First-principles data

low-cristobalite SiO2(101) (single-silanol coverage: 4.9 nm⁻²), band of the bend of OH bonded to Hf and Si (mixed with the O-C stretch of CH3 bonded to O; one mode per cell) at the reacting site after the step O-Hf(OMe)3* + H2S → O-Hf(OMe)2(SH)* + MeOH (earlier: Hf(OMe)4 monomer binds at O-H and loses OMe as MeOH), cell covering 1.6 square nanometres / GGA-PBEsol (remark: not checked against measurements; the product may have lower forms; rough, from few k-points) / total in-plane IR intensity per cell (both components added) 96 km/mol
dimerized Si(100)-(2×1) slab with one Si–OH and one Si–H bond per dimer (all Si–OH on the same side of the row), band of the O-H stretch of OH bonded to Si (one mode per cell) at the reacting site after the step O-H* + O-MoO2Cl* → (O)2MoO2* + HCl (earlier: MoO2Cl2 binds at O-H and loses Cl as HCl), cell covering 1.2 square nanometres / GGA-PBEsol (remark: not checked against measurements; the product may have lower forms; rough, from few k-points) / total in-plane IR intensity per cell (both components added) 9.9 km/mol
β-Si3N4(0001) functionalized with NH2 at 6.0/nm² and NH at 6.0/nm², band of the bend of CH bonded to two C (the 5th highest in wavenumber of 9 such; 2 modes per cell) at the reacting site after the step N-H* + SiPh(OMe)3 → N-SiPh(OMe)2* + MeOH, cell covering 1.5 square nanometres / r2SCAN+rVV10 (remark: not checked against measurements; the product may have lower forms) / infrared intensity per cell for polarization perpendicular to the surface 0.4 km/mol
clean (-111) facet of m-HfO2, band of the symmetric C-H stretch of CH3 bonded to Si (the higher in wavenumber of 2 such; 2 modes per cell) at the reacting site after the step SiMe3Cl → SiMe3* + Cl*, cell covering 1.3 square nanometres / GGA-PBEsol (remark: not checked against measurements; the product may have lower forms; rough, from few k-points) / total in-plane IR intensity per cell (both components added) 18 km/mol